Calculated properties

Formula & Symmetry & Case & Theory & Remark & Activation energy of diffusion at a fixed vacancy concentration [eV] \\
\hline
MoN & Pnma & Sc migration by the vacancy mechanism, on Mo's site, paired with a vacancy of Mo, axes b < c < a & r2SCAN & this method missed its lab check; the perfect host can distort, which makes this less sure; a structure wasn't relaxed in its final electronic state & 2.52 \\
hexagonal WC & P-6m2, hexagonal & vacancy-mediated Pd diffusion, on the W sublattice, in a pair with one W vacancy & r2SCAN & this method missed its lab check & 3.00 \\
cubic RuTi & Pm-3m, cubic & vacancy-mediated Ta diffusion, on the Ti sublattice, in a pair with one Ti vacancy & r2SCAN & this method missed its lab check & 3.24 \\
hexagonal VN & P-6m2, hexagonal & vacancy-mediated Mn diffusion, on the N sublattice, in a pair with one N vacancy & RPBE on r2SCAN geometries & the same calculation in r2SCAN missed its lab check; a lower path may be missing & 2.61 \\
orthorhombic Mo2C & Pbcn, orthorhombic & vacancy-mediated K diffusion, substituting for Mo, with an Mo vacancy partner, cell setting a < c < b & RPBE on r2SCAN geometries & the same calculation in r2SCAN missed its lab check & 2.08 \\
cubic NiSi2 & Fm-3m, cubic & vacancy-mediated Sb diffusion, on the Si sublattice, in a pair with one Si vacancy & optB86b-vdW on r2SCAN geometries & the same calculation in r2SCAN missed its lab check; an upper bound & 0.66 \\
cubic HfC & Fm-3m, cubic & vacancy-mediated Si diffusion, on the C sublattice, in a pair with one C vacancy & optB86b-vdW on r2SCAN geometries & the same calculation in r2SCAN missed its lab check & 2.97 \\
trigonal Nb2N & P-31m, trigonal & vacancy-mediated Li diffusion, on the Nb sublattice, in a pair with one Nb vacancy & RPBE on r2SCAN geometries & the same calculation in r2SCAN missed its lab check & 2.71 \\
cubic Mo3Si & Pm-3n, cubic & vacancy-mediated Au diffusion, on the Mo sublattice, in a pair with one Mo vacancy & PBEsol on r2SCAN geometries & the same calculation in r2SCAN missed its lab check; an upper bound & 1.60 \\
hexagonal Ta2AlC & P6_3/mmc, hexagonal & vacancy-mediated Na diffusion, on the Al sublattice, in a pair with one Al vacancy & PBEsol on r2SCAN geometries & the same calculation in r2SCAN missed its lab check & 0.95 \\
cubic RhAl & Pm-3m, cubic & vacancy-mediated In diffusion, on the Rh sublattice, in a pair with one Rh vacancy & optB86b-vdW on r2SCAN geometries & the same calculation in r2SCAN missed its lab check; may not be converged with the cell's size; an upper bound & 2.96 \\
hexagonal TaN & P-6m2, hexagonal & vacancy-mediated Ge diffusion, on the N sublattice, in a pair with one N vacancy & optB86b-vdW on r2SCAN geometries & the same calculation in r2SCAN missed its lab check; may not be converged with the cell's size & 3.80 \\
cubic HfN & Fm-3m, cubic & vacancy-mediated Ge diffusion, on the Hf sublattice, in a pair with one Hf vacancy & PBEsol on r2SCAN geometries & the same calculation in r2SCAN missed its lab check & 3.34 \\
cubic Mo3Al & Pm-3n, cubic & vacancy-mediated Mg diffusion, on the Mo sublattice, in a pair with one Mo vacancy & RPBE on r2SCAN geometries & the same calculation in r2SCAN missed its lab check; an upper bound & 2.57 \\
hexagonal Ti2AlC & P6_3/mmc, hexagonal & vacancy-mediated Zr diffusion, on the Al sublattice, in a pair with one Al vacancy & r2SCAN & this method missed its lab check; an upper bound & 0.87 \\
tetragonal MoSi2 & I4/mmm, tetragonal & vacancy-mediated Pd diffusion, on the Si sublattice, in a pair with one Si vacancy & RPBE on r2SCAN geometries & the same calculation in r2SCAN missed its lab check; may not be converged with the cell's size; an upper bound & 0.78 \\
hexagonal Ti3SiC2 & P6_3/mmc, hexagonal & vacancy-mediated Cd diffusion, on the Si sublattice, in a pair with one Si vacancy & PBEsol on r2SCAN geometries & the same calculation in r2SCAN missed its lab check & 0.81 \\
orthorhombic IrSi & Pnma, orthorhombic & vacancy-mediated K diffusion, substitutional on the Si site, paired with a Si vacancy, b < a < c setting & r2SCAN & this method missed its lab check; the whole cell distorts, so it may depend on the cell's size; may not be converged with the cell's size; an upper bound & 0.24 \\
Pd2Si & P-62m & Co migration by the vacancy mechanism, on Pd's site, paired with a vacancy of Pd & r2SCAN & this method missed its lab check; a lower path may be missing & 0.98 \\
hexagonal V2AlC & P6_3/mmc, hexagonal & vacancy-mediated Mo diffusion, on the Al sublattice, in a pair with one Al vacancy & r2SCAN & this method missed its lab check & 1.36 \\
orthorhombic ZrSi2 & Cmcm, orthorhombic & vacancy-mediated Ta diffusion, replacing Zr, paired with a vacancy on the Zr sublattice, axis lengths c < a < b & optB86b-vdW on r2SCAN geometries & the same calculation in r2SCAN missed its lab check & 5.00 \\
orthorhombic TiSi2 & Fddd, orthorhombic & vacancy-mediated Cd diffusion, substitutional on the Si site, paired with V_Si, lattice parameters a < b < c & RPBE on r2SCAN geometries & the same calculation in r2SCAN missed its lab check & 0.45 \\
cubic OsAl & Pm-3m, cubic & vacancy-mediated Sc diffusion, initial configuration Sc on Os site plus V(Os), ground-state pair has Sc shifted to the Al site & PBEsol on r2SCAN geometries & the same calculation in r2SCAN missed its lab check; an upper bound & 2.79 \\
tetragonal TiAlN2 & I4_1/amd, tetragonal & vacancy-mediated Rh diffusion, atomically ordered alloy, impurity substituting for nitrogen and paired with a vacant nitrogen site & r2SCAN & this method missed its lab check & 2.74 \\
NbC & Fm-3m & Au migration by the vacancy mechanism, on Nb's site, paired with a vacancy of Nb & optB86b-vdW on r2SCAN geometries & the same calculation in r2SCAN missed its lab check; an upper bound & 2.35 \\
PtAl2 & Fm-3m & La migration by the vacancy mechanism, on Al's site, paired with a vacancy of Al & RPBE on r2SCAN geometries & the same calculation in r2SCAN missed its lab check; may not be converged with the cell's size & 0.04 \\
Ru2Al3 & I4/mmm & Be migration by the vacancy mechanism, on Al's site, paired with a vacancy of Al & r2SCAN & this method missed its lab check & 0.95 \\
cubic TaC & Fm-3m, cubic & vacancy-mediated Be diffusion, on the C sublattice, in a pair with one C vacancy & RPBE on r2SCAN geometries & the same calculation in r2SCAN missed its lab check & 2.59 \\